We ran OFR2 on PtCo2CuAl4 [R-3m] (on the lattice of NiCo2CuAl4) and found that its electronic density of states near the Fermi level (within about 0.2 eV) is 0.288 states/eV per atom.

When Fe2Pd3Ni [C2/m] is calculated with PBEsol, the electronic density of states near the Fermi level (within about 0.2 eV) is 0.922 states/eV per atom, the DOS spin polarization near EF is -67.78 % and the largest atomic spin magnetic moment is 2.980 μ_B.

We ran PBEsol on Re4Fe2CoNi3 [P4mm] and found that its electronic density of states near the Fermi level (within about 0.2 eV) is 1.057 states/eV per atom, its DOS spin polarization near EF is -6.25 % and its largest atomic spin magnetic moment is 1.995 μ_B.

When ReCl6 [P-31m] (+2% biaxial strain in the (0001) plane) is calculated with r²SCAN+rVV10, the electronic density of states near the Fermi level (within about 0.2 eV) is 0.509 states/eV per atom, the DOS spin polarization near EF is 99.86 %, the largest atomic spin magnetic moment is 0.930 μ_B, the E_strained − E_unstrained is 1.778 meV atom⁻¹ and the average in-plane stress (tensile positive) is 0.770 GPa.

When Re2MoTe6 [C2/m] (at 2 GPa) is calculated with rev-vdW-DF2, the electronic density of states near the Fermi level (within about 0.2 eV) is 0.520 states/eV per atom.

When Nb6CuAsP [P-6] (+1.2% biaxial strain in the (0001) plane) is calculated with optB88-vdW, the electronic density of states near the Fermi level (within about 0.2 eV) is 0.912 states/eV per atom.

We ran r2SCAN on Co2NiPt2 [R3m] (on the lattice of Co2NiAl2) and found that its electronic density of states near the Fermi level (within about 0.2 eV) is 0.735 states/eV per atom, its DOS spin polarization near EF is -62.04 %, its elastic modulus C11 is 583.9 GPa, its elastic modulus C12 is 318.2 GPa, its elastic modulus C13 is 250.1 GPa and its elastic modulus C33 is 523.4 GPa.

When Co2AuSn [P4/mmm] (-1% biaxial strain in the (100) plane) is calculated with MVS, the electronic density of states near the Fermi level (within about 0.2 eV) is 1.124 states/eV per atom, the mean Fermi speed is 2.569 10⁵ m/s, the DOS spin polarization near EF is -64.31 % and the largest atomic spin magnetic moment is 1.382 μ_B.

We ran SCAN on ordered In0.75Ga0.25As0.75P0.25 [P4/mmm] (-1.2% biaxial strain in the (001) plane) and found that its electronic density of states near the Fermi level (within about 0.2 eV) is 0.507 states/eV per atom.

We ran rSCAN on AgCu2Al4 [Cmmm] and found that its electronic density of states near the Fermi level (within about 0.2 eV) is 0.268 states/eV per atom.

We ran PBEsol on Hf4NbN4 [I4/m] (at 10 GPa) and found that its electronic density of states near the Fermi level (within about 0.2 eV) is 0.312 states/eV per atom.

We ran PBEsol on Zn2SnSSe2 [Imm2] and found that its electronic density of states near the Fermi level (within about 0.2 eV) is 0.212 states/eV per atom.

We ran LAK on Co2Al2Sn [P-3m1] (on the lattice of Co2Al2Ge) and found that its electronic density of states near the Fermi level (within about 0.2 eV) is 0.549 states/eV per atom.

We ran PBEsol on Cu6CoNi [P-6m2] and found that its electronic density of states near the Fermi level (within about 0.2 eV) is 0.571 states/eV per atom and its largest atomic spin magnetic moment is 1.547 μ_B.

We ran WC on CrPt5 [P4/mmm] and found that its electronic density of states near the Fermi level (within about 0.2 eV) is 1.252 states/eV per atom, its DOS spin polarization near EF is 6.12 % and its largest atomic spin magnetic moment is 0.555 μ_B.

When TaWCr2C4 [C2/m] is calculated with r2SCAN, the electronic density of states near the Fermi level (within about 0.2 eV) is 0.361 states/eV per atom, the DOS spin polarization near EF is 11.78 % and the largest atomic spin magnetic moment is 2.292 μ_B.

When NiRh2Al3 [P-3m1] is calculated with WC, the electronic density of states near the Fermi level (within about 0.2 eV) is 0.615 states/eV per atom.

When CaScSb2 [I4/mmm] is calculated with rev-vdW-DF2, the electronic density of states near the Fermi level (within about 0.2 eV) is 0.774 states/eV per atom.

When Hf5ZrSn2Ge [Amm2] (+1.2% uniaxial strain along [010]) is calculated with r2SCAN, the electronic density of states near the Fermi level (within about 0.2 eV) is 0.329 states/eV per atom, the E_strained − E_unstrained is 1.562 meV atom⁻¹ and the uniaxial stress (tension positive) is 2.007 GPa.

We ran PBEsol on Cr3Al4 [I4/mmm] (-2.4% biaxial strain in the (001) plane) and found that its electronic density of states near the Fermi level (within about 0.2 eV) is 0.476 states/eV per atom, its DOS spin polarization near EF is -8.14 %, its largest atomic spin magnetic moment is 1.836 μ_B, its magnetocrystalline anisotropy energy (MAE, easy axis positive) is 0.022 meV atom⁻¹, its MCA energy density (+ easy axis, − easy plane) is 0.274 MJ/m³ and its mL (most magnetic element) is 0.001 μ_B.

We ran PBEsol on NiAs-type NbS and found that its electronic density of states near the Fermi level (within about 0.2 eV) is 0.663 states/eV per atom and its mean Fermi speed is 5.411 10⁵ m/s.

We ran PBEsol on Ru4CuAl3 [R-3m] and found that its electronic density of states near the Fermi level (within about 0.2 eV) is 1.002 states/eV per atom.

When Mg4RhCu2Ag [R-3m] is calculated with r2SCAN, the electronic density of states near the Fermi level (within about 0.2 eV) is 0.352 states/eV per atom.

We ran LDA on Ba2ScMoO6 [C2/m] (on the lattice of Ca2ScMoO6) and found that its electronic density of states near the Fermi level (within about 0.2 eV) is 0.240 states/eV per atom.

We ran LDA on MgSn3 [Pm-3m] and found that its electronic density of states near the Fermi level (within about 0.2 eV) is 0.439 states/eV per atom.

We ran r2SCAN on TiVN2 [R-3m] (+1.2% uniaxial strain along [11-20]) and found that its electronic density of states near the Fermi level (within about 0.2 eV) is 0.538 states/eV per atom, its mean Fermi speed is 4.613 10⁵ m/s, its E_strained − E_unstrained is 2.145 meV atom⁻¹ and its uniaxial stress (tension positive) is 5.547 GPa.

We ran LAK on TaCo2 [I4/mmm] and found that its electronic density of states near the Fermi level (within about 0.2 eV) is 0.496 states/eV per atom, its mean Fermi speed is 3.596 10⁵ m/s, its DOS spin polarization near EF is -21.06 % and its largest atomic spin magnetic moment is 1.739 μ_B.

When Ni2Pt [P-3m1] (on the lattice of Ir2Pt) is calculated with WC, the electronic density of states near the Fermi level (within about 0.2 eV) is 1.868 states/eV per atom, the mean Fermi speed is 2.420 10⁵ m/s, the DOS spin polarization near EF is -77.49 % and the largest atomic spin magnetic moment is 0.819 μ_B.

We ran PBEsol on BaLi2Al [Cmcm] and found that its electronic density of states near the Fermi level (within about 0.2 eV) is 0.789 states/eV per atom.

We ran PBEsol+SOC on inverse Heusler Mn2CoGe (remark: doubtful) and found that its electronic density of states near the Fermi level (within about 0.2 eV) is 0.834 states/eV per atom, its largest atomic spin magnetic moment is 2.650 μ_B and its maximum absolute m_orb over all atomic sites is 0.027 μ_B.

We ran vdW-DF2 on ZrNi2In5 [I4/mmm] and found that its electronic density of states near the Fermi level (within about 0.2 eV) is 0.447 states/eV per atom.

When Ni3Sn4 [C2/m] (-2.4% uniaxial strain along [100]) is calculated with HSE06 (remark: doubtful: the average over energy may be far from the value at the Fermi level itself, and can even change the other way), the electronic density of states near the Fermi level (within about 0.2 eV) is 0.314 states/eV per atom.